Computed values

Al4GeRu6Si (C2/m), uniaxial [100] strain of +1% by TPSS => optical reflectance for 589 nm light 31.62 %, refractive index at 589 nm 2.825, optical constant k at λ = 589 nm 1.376, refractive index at 193 nm 2.851, optical constant k at λ = 193 nm 1.659
L12 titanium trialuminide, ε_biax = +1.5% in the (001) plane by r2SCAN => optical reflectance for 589 nm light 50.47 %, refractive index at 589 nm 3.403, optical constant k at λ = 589 nm 2.845, refractive index at 193 nm 0.924, optical constant k at λ = 193 nm 3.256
Pb5Ge6C (P3m1), on the lattice of Sn5Ge6C by r2SCAN => optical reflectance for 589 nm light 43.50 %, refractive index at 589 nm 3.683, optical constant k at λ = 589 nm 2.036, refractive index at 193 nm 0.845, optical constant k at λ = 193 nm 2.288
beta-Fe2O5P by PBEsol (remark: not the ground state) => optical reflectance for 589 nm light 13.31 %, refractive index at 589 nm 2.147, optical constant k at λ = 589 nm 0.056, refractive index at 193 nm 1.625, optical constant k at λ = 193 nm 0.579